Calculated properties

crystal & space group & system & theory & strong-absorption onset (α = 10 μm⁻¹) [eV] & R(589 nm) [%] & refractive index n (λ = 589 nm) & absorption index k at 589 nm & refractive index n (λ = 193 nm) & absorption index k at 193 nm \\
\hline
Rb2TlCl5 & I4mm & on the lattice of Cs2TlCl5 & B3PW91 & 4.392 & 6.157 & 1.660 & 0.000 & 2.168 & 0.643 \\
NaLi2AcP2 & P-3m1 & +0.8% uniaxial deformation along [0001] & HSE & 2.192 & 31.67 & 3.534 & 0.360 & 2.117 & 2.424 \\